LaAgZnGa2 (F222) / DFT-r2SCAN / N(E) within ~0.4 eV of EF 0.384 states/eV per atom
NbWMo3 (Cmcm) / GAM / N(E) within ~0.4 eV of EF 0.451 states/eV per atom / polycrystalline shear modulus in the Voigt-Reuss-Hill approximation 149.5 GPa / E_VRH 374.9 GPa / highest Γ-point phonon frequency of the simulation cell 279.2 cm^-1 / Poisson's ratio from the Hill-averaged bulk and shear moduli 0.254 / isotropic aggregate VP 6.252 km s⁻¹
CdPtAgAu5 (Immm) / DFT-HSE06 / N(E) within ~0.4 eV of EF 0.264 states/eV per atom / polycrystalline shear modulus in the Voigt-Reuss-Hill approximation 26.59 GPa / E_VRH 75.05 GPa / highest Γ-point phonon frequency of the simulation cell 162.8 cm^-1 / E_mix (ref. Pt2AgAu5 and Cd2AgAu5, both I4/mmm) -2.254 meV/atom / Poisson's ratio from the Hill-averaged bulk and shear moduli 0.411
N2 Ta1 Ti1 (#157) / vdW-DF-cx / N(E) within ~0.4 eV of EF 0.412 states/eV per atom
Ge1 Ru1 (#62) / OFR2 / N(E) within ~0.4 eV of EF 0.787 states/eV per atom
Ga1 Hf1 Ni2 (#71) / BEEF-vdW / N(E) within ~0.4 eV of EF 0.664 states/eV per atom
Hg6 In3 Nb2 Ta1 (#65) / BEEF-vdW / N(E) within ~0.4 eV of EF 0.589 states/eV per atom
Ca7 La1 Zn2 (#38) / DFT-PBEsol / N(E) within ~0.4 eV of EF 1.261 states/eV per atom / highest Γ-point phonon frequency of the simulation cell 185.1 cm^-1 / E_mix (ref. Ca4Zn and La4Zn, both I4/mmm) 56.51 meV/atom